[r²SCAN] P42/mnm phase of SnO2 containing 1.1×10²¹ tantalum atoms per cm³ in place of 4.17% of its tin atoms, neutral dopants in a periodic supercell, undoped r2SCAN lattice parameters, without SOC (remark: not checked against measurements; the Fermi level is uncertain): Fermi energy E_F above the conduction-band minimum (CBM) = 1.240 eV
[B2GP-PLYP-D3(BJ)//ωB97X-D3(BJ)] the gas-phase dissociation Hf(O)H → HfO + H (remark: not checked against measurements): energy required to break the bond at T = 0 K = 2.12 eV
[dielectric-dependent range-separated hybrid r²SCAN] Sn_S substitutional impurity in unsupported 2D penta-PdS2 (remark: such values missed their lab check): (0/1+) thermodynamic transition level above the valence band edge = 0.13 eV, (0/1+) thermodynamic transition level below the conduction band edge = 2.63 eV, defect level ε(+1/0) with respect to the vacuum level = -6.40 eV, (1-/0) thermodynamic transition level above the valence band edge = 2.02 eV, (1-/0) thermodynamic transition level below the conduction band edge = 0.73 eV, defect level ε(0/-1) with respect to the vacuum level = -4.50 eV
[r²SCAN+rVV10] amorphous RuO2 film on Ru(0001) bearing 3.8 OH/nm² (model of the native oxide on Ru), reaction Ru(tmm)(CO)3 → Ru(tmm)(CO)2* + CO* (and then CO leaves to the gas; Ru(tmm)(CO)3 = tricarbonyl(trimethylenemethane)ruthenium), 1.57 nm² periodic slab model (remark: not checked against measurements; one patch of a glass that a learned potential made): annealed-surface reaction energy, separated reactants to adsorbed products = -0.63 eV, E(separated products) − E(separated reactants), with the surface annealed = 0.74 eV, product desorption energy = 1.37 eV
[HSE06] single O vacancy in a freestanding SnO monolayer (remark: such sites, shapes and spins missed their lab check): spin magnetic moment per supercell, charge state +2 = 0.0 μB, spin magnetic moment per supercell, charge state +1 = 1 μB, spin magnetic moment per supercell, charge state 0 = 0.0 μB, spin magnetic moment per supercell, charge state -1 = 1 μB, spin magnetic moment per supercell, charge state -2 = 0.0 μB
[r²SCAN + T-matrix and Boltzmann transport] gallium mononitride (GaN), gallium-site barium, charge state -1, free-carrier scattering neglected, directionally averaged (remark: this method missed its lab check on dopants that give free carriers; the defect's scattering is probably a little low): defect concentration for a 10% reduction in lattice thermal conductivity at 300 K = 1.9e+18 cm⁻³, defect concentration for a 50% reduction in lattice thermal conductivity at 300 K = 3.9e+19 cm⁻³
[HSE06+rVV10 on r²SCAN+rVV10 geometries] single Na atom on freestanding 1H-phase WS2 monolayer with two S vacancies on opposite faces at nearest sites (remark: not checked against measurements): trans-sheet penetration energy barrier measured from the as-landed position = 7.31 eV
[optB88-vdW//rev-vdW-DF2] surface reaction RuO2_ads → RuO_ads + O_ads on Ru(0001) with 3.9 × 10¹⁴ cm⁻² of preadsorbed O, periodic surface cell of 1.02 square nanometres (remark: this method puts whole depositions too far uphill; the layer rearranges into a higher form than its reference, and a lower one may exist): ΔE_rxn (species adsorbed separately) = 0.23 eV
[r²SCAN with HSE06 band edges] GeSi3 (space group P-4m2, No. 115), carbon in an interstitial position, ordered structure, atoms exchanged with the bulk elements (remark: a lower state may be missing; not checked against measurements): energy of defect formation with the Fermi level at the gap centre = 3.39 eV, defect charge state q (E_F at midgap) = 0.00 e
[DD-RSH-CAM] α-GeTe (space group R3m), interstitial Cu (remark: a lower state may be missing; this method missed its lab check): q_max (stable charge states) = 1 e, lower limit of the stable charge states = 0.00 e
[ωB97M-V//ωB97X-D3(BJ)] gaseous MoCl3(NEtMe)⁻, anion of: trichloro(ethylmethylamido)molybdenum: multiplicity of the most stable spin state = 4
[LAK on r²SCAN geometries] amorphous GaZnO_x (Ga/Zn = 1/5), Zn atom (bonded to 4 O; 3.60 Å from the defect) at an O vacancy (charge 0; the missing O was bonded to 4 Zn; nearest metals Zn at 1.5 Å, Zn at 1.6 Å, Zn at 2.3 Å, Zn at 2.4 Å and Zn at 3.6 Å) (remark: such values missed their lab check; a learned potential made the glass; the sign means little, as η is near 1): zinc-67 quadrupolar coupling C_Q = 20.6 MHz
[HSE06 on r²SCAN+rVV10 geometries] 3-layer WS2 with AbA BcB CbC stacking, site order: bottom to top, uppercase = anion (remark: not checked against measurements): average electrostatic potential at the atoms of layer 2 relative to those of layer 1 (layers numbered from the bottom) = -42.7 mV, average electrostatic potential at the atoms of layer 3 relative to those of layer 2 (layers numbered from the bottom) = -6.2 mV
[r²SCAN] monoclinic hafnium(IV) oxide, defect pair of hafnium-site titanium and nitrogen in an interstitial position, charge-state-specific ground-state geometry (remark: not checked against measurements): (1+/2+) thermodynamic transition level above the valence band edge = 1.08 eV, dε(+2/+1)/dP, referenced to the VBM = -11 meV/GPa, rate of change with pressure of E_C − E_T for the (+2/+1) level = 16 meV/GPa
[PBEsol] aluminum- and scandium-doped Pca2_1 Hf0.5Zr0.5O2 with the two dopants on 6.25% and 6.25% of the cation sites respectively and 3.12% of the O sites vacant for charge compensation, zero stress, one Hf14Zr14Al2Sc2O62 SQS supercell, best unconstrained minimum-energy path found for switching 32 f.u. (remark: not checked against measurements; a more distorted form of the stress-free polar phase is lower; its saddle is one of uniform reversal): switching barrier E_b = 42.3 meV per formula unit
[r²SCAN] elemental silicon (Si), titanium in an interstitial position, total spin moment of 3 μB in the +1 charge state and 2 μB in the 0 charge state (remark: this level is far from its measurements; this method missed its lab check): (0/1+) thermodynamic transition level above the valence band edge = 0.69 eV, (0/1+) thermodynamic transition level below the conduction band edge = 0.08 eV [measured: Si (Fd-3m): defect level above the valence band 0.89 eV (for Ti, donor (0/+), interstitial), defect level below the conduction band 0.27 eV (for Ti, 298 K, donor, interstitial)]